Simulation summary

| formula | space group | system | theory | remark | result |
|---|---|---|---|---|---|
| ordered AlAs₀.₇₅Sb₀.₂₅ | R3m | uniaxially strained by +2% along [0001], zero transverse strain | N12 | - | directionally averaged hole effective mass (harmonic mean) 0.250 m0; E(ε) − E(0) 3.628 meV atom⁻¹; uniaxial stress (tension positive) 2.650 GPa |
| Ca2B2SiO7 | P-421m | +2% uniaxial strain along [100] | LDA | doubtful | directionally averaged hole effective mass (harmonic mean) 6.088 m0 |
| SiSe2 | P-3m1 | +0.75% biaxial strain in the (0001) plane | r2SCAN+rVV10 | - | directionally averaged hole effective mass (harmonic mean) 0.379 m0; E(ε) − E(0) 1.443 meV atom⁻¹; average in-plane stress (tensile positive) 1.473 GPa |
| CaBAsO₅ | P3₁21 | using the CaBPO₅ cell parameters | LAK | doubtful | directionally averaged hole effective mass (harmonic mean) 1.368 m0 |
| Nb₃VO₁₀ | Pm | - | TASK | - | directionally averaged hole effective mass (harmonic mean) 2.157 m0 |
| SiO₂ | P6₃22 | uniaxial [11̄00] strain of -1% | TM | doubtful | directionally averaged hole effective mass (harmonic mean) 1.663 m0 |
| fcc Ar | - | - | PBEsol | doubtful | directionally averaged hole effective mass (harmonic mean) 3.574 m0 |
| Rb2CdSi | Cmcm | - | r2SCAN | - | directionally averaged hole effective mass (harmonic mean) 1.150 m0 |
| Pb2CdS2Se | Imm2 | - | r2SCAN | - | directionally averaged hole effective mass (harmonic mean) 0.260 m0 |
| SbAlCl₆ | C2/m | - | vdW-DF-C09 | doubtful | directionally averaged hole effective mass (harmonic mean) 1.702 m0 |
| Na2CdZnF6 | Fm-3m | - | HLE16 | doubtful | directionally averaged hole effective mass (harmonic mean) 1.309 m0 |
| HgCd4Te5 | Cm | on the lattice of HgZn4Te5 | LDA | - | directionally averaged hole effective mass (harmonic mean) 0.145 m0 |
| NaGaTe₂ | Cccm | - | HSE06 | doubtful | directionally averaged hole effective mass (harmonic mean) 0.532 m0 |
| Pb₃P₂O₈ | C2/m | - | r2SCAN+rVV10 | doubtful | directionally averaged hole effective mass (harmonic mean) 1.696 m0 |
| Na₂InBiBr₆ | R3 | - | MGGAC | - | directionally averaged hole effective mass (harmonic mean) 0.980 m0 |
| AlBN₂ | R3m | using the GaBN₂ cell parameters | HSE06 | doubtful | directionally averaged hole effective mass (harmonic mean) 0.616 m0 |